First-principles data

We ran r2SCAN+rVV10 on vacancy-ordered double perovskite Rb2HfBr6 and found that its mass per unit volume is 4.66 g cm⁻³, its signed distance to the hull of all other phases (positive above) is -83 meV atom⁻¹ and its energy of cohesion is 3.78 eV atom⁻¹.
We ran r2SCAN+rVV10 on vacancy-ordered double perovskite cesium hexabromohafnate (Fm-3m, cubic) and found that its mass per unit volume is 4.92 g cm⁻³, its signed distance to the hull of all other phases (positive above) is -103 meV atom⁻¹ and its energy of cohesion is 3.83 eV atom⁻¹.
In the lab, MgSiN2 (Pna21) shows a density of 3140 kg/m³ (ceramic, 300 K). When chalcopyrite magnesium silicon nitride is calculated with r2SCAN, the mass per unit volume is 3.16 g cm⁻³, the signed distance to the hull of all other phases (positive above) is 33 meV atom⁻¹ and the energy of cohesion is 5.33 eV atom⁻¹.
We ran r2SCAN+rVV10 on Ca2PI (R-3m, rhombohedral) and found that its mass per unit volume is 3.38 g cm⁻³, its signed distance to the hull of all other phases (positive above) is -67 meV atom⁻¹ and its energy of cohesion is 4.00 eV atom⁻¹.
We ran r2SCAN+rVV10 on AgIn2Se3I (Cm, monoclinic) and found that its mass per unit volume is 5.46 g cm⁻³, its signed distance to the hull of all other phases (positive above) is 10 meV atom⁻¹ and its energy of cohesion is 3.13 eV atom⁻¹.